PBEsol run on CsLiZnSe2 (I-4m2) finished: hole eff. mass (directional harmonic avg.) = 0.526 m0, G_H = 19.59 GPa, polycrystalline Young's modulus (Hill) = 48.02 GPa, elastic stiffness constant C11 = 65.59 GPa, elastic stiffness constant C12 = 10.87 GPa
r2SCAN+SOC run on Nb₃Al₃Si₂C₄ (P3̄m1, trigonal) finished: density of states N(E) averaged over approximately E_F ± 0.4 eV = 0.304 states/eV per atom
rVV10+SOC run on VSn3S5Se3 (Pm) finished: density of states N(E) averaged over approximately E_F ± 0.4 eV = 0.317 states/eV per atom, maximum atom-resolved spin moment = 0.692 μ_B, largest single-atom μ_orb (magnitude) = 0.012 μ_B
HSE06 run on Li₂Mg₂SbBi (P4mm, tetragonal) finished: average volume per atom = 25 A^3/atom
PBEsol run on SrPdGe₃ (I4mm, tetragonal), at 5 GPa finished: computed band-gap energy = 0.0 eV; vs experiment: SrPdGe3 (BaNiSn3 type, I4mm) at ambient pressure: band gap = 0 eV (a metal, no gap)
r2SCAN run on Sc₆Ru₂Li₃Ag (I4mm, tetragonal) finished: density of states N(E) averaged over approximately E_F ± 0.4 eV = 0.766 states/eV per atom, Γ-point frequency of the computational cell's topmost phonon branch = 378.7 cm^-1, ΔH_mix relative to Sc₃RuAg₂ (P4/mmm) and Sc₃RuLi₂ (P4/mmm) = -15.55 meV/atom
PBEsol run on HfCu₄Al (F4̄3m, cubic) finished: intrinsic resistivity at 300 K = 29 μΩ cm
PBEsol+D3(BJ) run on Cs₂HgTe₂ (I4/mmm, tetragonal) finished: computed band-gap energy = 1.5 eV
LDA run on GeSiO3 (R-3) (remark: doubtful: it relaxed to a cell whose proportions differ from the given one's by over 8%) finished: computed band-gap energy = 2.5 eV
AM05 run on Sc2AlIn (Fm-3m) finished: average volume per atom = 20 A^3/atom
PBEsol run on Au₂Ga₂Te₃Se (C2, monoclinic) finished: computed band-gap energy = 0.0 eV
MACE-MPA-0 (machine-learned potential) run on CaCu₄Tl (F4̄3m, cubic) (remark: without LO-TO splitting) finished: highest-frequency Γ mode without LO–TO splitting = 216 cm^-1
HSE06 run on KTlS₃ (Cmc2₁, orthorhombic), applied [001]–[010] shear of +3.38% finished: computed E_g^dir = 1.821 eV
PET-OMat-S (machine-learned potential) run on AgCu₂Pt (I4̄m2, tetragonal) finished: elastic stiffness constant C44 = 51.65 GPa, ν (Hill average) = 0.396
HSE06 run on RbHS (Cmc21), at 3 GPa (remark: doubtful: it includes the strain energy of another functional's geometry) finished: enthalpy difference with respect to the Cmcm structure = 5.790 meV/atom
PBEsol run on ZnPbHgSnS₄ (Pmm2, orthorhombic) (remark: doubtful: the cell and its end members may not have kept one structure) finished: ΔH_mix relative to Pb₂HgSnS₄ (Pmm2) and Zn₂HgSnS₄ (Pmm2) = 40.51 meV/atom
PBEsol run on SnZn₄Se₅ (Imm2, orthorhombic) finished: formation energy from the elements = -0.5 eV per atom
PBEsol run on Cs₂KRbAgAuP₂ (P1, triclinic) finished: bulk elastic modulus = 22 GPa
LAK run on MgZnSe₂ (Pmn2₁, orthorhombic) (remark: doubtful: it includes the strain energy of another functional's geometry) finished: formation energy from the elements = -1.0 eV per atom
PBEsol run on ZrAlZn (I4mm, tetragonal) finished: formation energy from the elements = -0.3 eV per atom
LDA run on BaCdF₄ (Cmcm, orthorhombic) (remark: doubtful: it includes the strain energy of another functional's geometry) finished: formation energy from the elements = -3.1 eV per atom
HSE06 run on Ag₂ZnSiTe₄ (I4̄, tetragonal) finished: average volume per atom = 30 A^3/atom
HSEsol run on Ti₃N₄ (R3̄m, rhombohedral) finished: computed band-gap energy = 0.5 eV; vs experiment: Ti3N4 (phase not stated): optical gap = 0.93 eV
HSE06+D3(BJ) run on HfPt₂Se₅Te (P3m1, trigonal), -0.8% isotropic strain within the (0001) plane finished: computed band-gap energy = 0.4 eV
r2SCAN+D3(BJ) run on Sc6S2Se2Te5 (C2/m) finished: computed E_g^dir = 0.950 eV
PBEsol run on wolframite-type ScTaO₄ (P2/c, monoclinic) (remark: without LO-TO splitting) finished: highest-frequency Γ mode without LO–TO splitting = 816 cm^-1
BEEF-vdW run on SrCaAu2 (Amm2) finished: average volume per atom = 29 A^3/atom
r2SCAN run on Zn2PBr (I-42d), -1.5% uniaxial strain along [001] (remark: without LO-TO splitting) finished: highest-frequency Γ mode without LO–TO splitting = 412 cm^-1
MACE-MPA-0 (machine-learned potential) run on Sr₆Ag₃Al₂Sn (C2, monoclinic) finished: G_H = 11.37 GPa, polycrystalline Young's modulus (Hill) = 29.51 GPa, Γ-point frequency of the computational cell's topmost phonon branch = 213.6 cm^-1, ΔH_mix relative to Sr₂AgAl (Amm2) and Sr₂AgSn (Amm2) = 0.223 meV/atom, ν (Hill average) = 0.298, polycrystalline longitudinal sound velocity = 3.061 km s⁻¹
r2SCAN run on BaAs₃ (C2/m, monoclinic), -0.8% isotropic strain within the (001) plane finished: lowest Γ-point phonon frequency excluding acoustic modes (imaginary reported as negative) = 40.47 cm^-1
PBEsol run on AuAg₂ (C2/m, monoclinic), -2.25% isotropic strain within the (001) plane (remark: without LO-TO splitting) finished: highest-frequency Γ mode without LO–TO splitting = 182 cm^-1
r2SCAN run on Hf₂S (P6₃/mmc, hexagonal), +0.75% isotropic strain within the (0001) plane finished: lowest Γ-point phonon frequency excluding acoustic modes (imaginary reported as negative) = 79.60 cm^-1